Compound; Space group; System; Method; Remark; Result
monoclinic HfZrO₄; Pc; point defect Ag_Hf, polar orthorhombic phase, Hf and Zr in alternate (001) planes, charge -3, atom: Zr with 7 O at 1.99 to 2.35 Å, 3.6 Å from the defect; HSE06 ΔSCF on r2SCAN geometries; such values missed their lab check, which had only other elements; core-level Zr 3d binding-energy shift (relative to the perfect crystal) -0.70 eV
monoclinic ZrO₂; P2₁/c; nearest-neighbor F_O–v_O pair, charge +1, on the O site with 4 Zr at 2.15 to 2.27 Å and the O site with 3 Zr at 2.05 to 2.16 Å, atom: Zr with 5 O at 2.05 to 2.21 Å and 1 F at 2.17 Å, 2.2 Å from the defect; r2SCAN ΔSCF; such values missed their lab check, which had only other elements; "core-level Zr 3d binding-energy shift (relative to the perfect crystal) -0.46 eV; initial-state part of the Zr 3d shift (relative to the perfect crystal) 0.09 eV; final-state (screening) part of the Zr 3d shift (relative to the perfect crystal) -0.55 eV"
orthorhombic Hf0.5Zr0.5O2(100) on amorphous SiO2; -; "Zr atom (bonded to 7 O at 2.03 to 2.26 Å; 5.4 Å from the defect's centre; 6.3 Å into the orthorhombic Hf0.5Zr0.5O2 from the interface) at interstitial H (charge +1; 2.2 Å into the orthorhombic Hf0.5Zr0.5O2 from the interface) in a stack"; PBEsol ΔSCF on HSE06 geometries; "atoms' shifts narrowly missed their lab check; one small model of the interface; the alloy is an ordered stand-in"; "core-level Zr 3d binding-energy shift (relative to the mean line inside the orthorhombic Hf0.5Zr0.5O2 without the defect) 0.13 eV; initial-state part of the Zr 3d shift (relative to the mean line inside the orthorhombic Hf0.5Zr0.5O2 without the defect) 0.14 eV; final-state (screening) part of the Zr 3d shift (relative to the mean line inside the orthorhombic Hf0.5Zr0.5O2 without the defect) -0.01 eV"